Simulation summary

| Formula | Symmetry | Case | Theory | Remark | Result |
|---|---|---|---|---|---|
| Ba2Mg4InGa3 | P-4m2, no. 115 | Zn_Mg center (site 2 of 3), 1 in 16 | PBEsol | - | density of states within about 0.4 eV of the Fermi level 0.621 states/eV per atom |
| ZrNiCuAl | F-43m, no. 216 | - | BLYP | - | density of states within about 0.4 eV of the Fermi level 0.475 states/eV per atom |
| Mo4Co3 | Cmmm, no. 65 | neutral Mo_Co center, 28-atom cell | LDA | - | density of states within about 0.4 eV of the Fermi level 1.086 states/eV per atom |
| LaYSeS | R3m, no. 160 | - | PBEsol | - | density of states within about 0.4 eV of the Fermi level 0.459 states/eV per atom |
| ScHf2B6 | P-31m, no. 162 | neutral V_B center, 27-atom cell | r2SCAN | doubtful | density of states within about 0.4 eV of the Fermi level 0.256 states/eV per atom |
| CoAuSn2 | P-3m1 | Fe substituting for Co, 1 in 9 | PBEsol | - | density of states within about 0.4 eV of the Fermi level 0.617 states/eV per atom; spin polarisation near the Fermi level -5.79 %; largest spin moment on one atom 1.516 μB |
| ZrCoSi | Pnma | - | r2SCAN+rVV10 | - | density of states within about 0.4 eV of the Fermi level 0.651 states/eV per atom |
| W3IrPtAl3 | P3, no. 143 | - | HSE06 | - | density of states within about 0.4 eV of the Fermi level 0.482 states/eV per atom |
| Ti2MoPt | P4/mmm, no. 123 | - | HSE06 | - | density of states within about 0.4 eV of the Fermi level 0.489 states/eV per atom |
| Ag6ZnGa5 | C2/m, no. 12 | - | PBEsol | - | density of states within about 0.4 eV of the Fermi level 0.341 states/eV per atom |
| TiTaV2Ge2 | P4mm, no. 99 | Zr_Ta center, 1 in 4 | PBEsol | - | density of states within about 0.4 eV of the Fermi level 0.521 states/eV per atom |
| B2 RuAl | Pm-3m, no. 221 | - | HISS | - | density of states within about 0.4 eV of the Fermi level 0.546 states/eV per atom |
| CrMnRuSb | F-43m, no. 216 | neutral V_Mn center, 32-atom cell | PBEsol | doubtful | density of states within about 0.4 eV of the Fermi level 0.437 states/eV per atom; spin polarisation near the Fermi level 71.08 %; net spin moment of the cell 9.087 μB; largest spin moment on one atom 3.224 μB |
| TaW3SSe7 | Cm | neutral Se vacancy (site 6 of 7), 24-atom cell | HSE06 | doubtful: the cells may differ in a second way, such as a distortion that only some of them made, so their differences needn't come from the stated change | density of states within about 0.4 eV of the Fermi level 0.148 states/eV per atom |
| VNbO4 | P2/c, no. 13 | F_O center (next to 2 Nb and 1 V), 1 in 16 | PBEsol | - | density of states within about 0.4 eV of the Fermi level 0.445 states/eV per atom; spin polarisation near the Fermi level 88.99 %; net spin moment of the cell 9 μB; largest spin moment on one atom 1.644 μB |
| Hf2NbTi2C5 | R-3m, no. 166 | neutral V_Ti center, 40-atom cell | r2SCAN+SOC | - | density of states within about 0.4 eV of the Fermi level 0.228 states/eV per atom |
| MnFeCo2Ni4 | P-4m2 | - | MS-B86bl | - | density of states within about 0.4 eV of the Fermi level 0.802 states/eV per atom; spin polarisation near the Fermi level -28.33 %; largest spin moment on one atom 3.420 μB |
| Zr4Bi3 | I-43d, no. 220 | Sn_Bi center, 1 in 12 | r2SCAN | - | density of states within about 0.4 eV of the Fermi level 0.724 states/eV per atom |
| ordered Mg0.75Zn0.25La | P4/mmm, no. 123 | neutral V_Zn center, 32-atom cell | PBEsol | - | density of states within about 0.4 eV of the Fermi level 1.044 states/eV per atom |
| CaPd4In2Sn | R-3m, no. 166 | - | LDA | - | density of states within about 0.4 eV of the Fermi level 0.359 states/eV per atom |
| TiCrC2 | P63/mmc, no. 194 | neutral V_Cr center, 32-atom cell | LAK | - | density of states within about 0.4 eV of the Fermi level 0.381 states/eV per atom |
| PdAuAgCu | P4mm, no. 99 | - | PBEsol | - | density of states within about 0.4 eV of the Fermi level 0.349 states/eV per atom |
| ScZnGaAl | Pmmm, no. 47 | - | SG4 | - | density of states within about 0.4 eV of the Fermi level 0.318 states/eV per atom |
| LaZnSi | P63/mmc, no. 194 | neutral Si_i center, 36-atom cell | r2SCAN | - | density of states within about 0.4 eV of the Fermi level 0.462 states/eV per atom |
| TiPt2S5Se | P3m1, no. 156 | In_Pt center (site 2 of 2), 7.14% In | rVV10 | - | density of states within about 0.4 eV of the Fermi level 0.258 states/eV per atom |
| La2Pt3ZnSn4 | P-4m2, no. 115 | - | optPBE-vdW | - | density of states within about 0.4 eV of the Fermi level 0.443 states/eV per atom |
| V5Al3 | C2/m, no. 12 | W_V center (next to 4 Al and 8 V), 1 in 20 | BEEF-vdW | - | density of states within about 0.4 eV of the Fermi level 0.879 states/eV per atom |
| ScPdCu2Ni2 | Imm2, no. 44 | - | optPBE-vdW | - | density of states within about 0.4 eV of the Fermi level 0.846 states/eV per atom; energy of mixing from ScPdNi4 and ScPdCu4 in the F-43m structure -12.68 meV/atom |
| K2Sc2Bi2Se | I4/mmm, no. 139 | - | r2SCAN+D3(BJ) | - | density of states within about 0.4 eV of the Fermi level 0.242 states/eV per atom |
| TiTa5W6 | C2/m, no. 12 | neutral V_Ta center (site 2 of 3), 24-atom cell | PBEsol | - | density of states within about 0.4 eV of the Fermi level 0.943 states/eV per atom |
| NiAg2Al5 | R3m | Au substituting for Ag (next to 6 Ag and 6 Al), 1 in 8 | OFR2 | - | density of states within about 0.4 eV of the Fermi level 0.427 states/eV per atom |
| Pt7Cu | Fm-3m, no. 225 | Rh_Pt center (next to 12 Pt), 1 in 28 | PBEsol | - | density of states within about 0.4 eV of the Fermi level 1.171 states/eV per atom |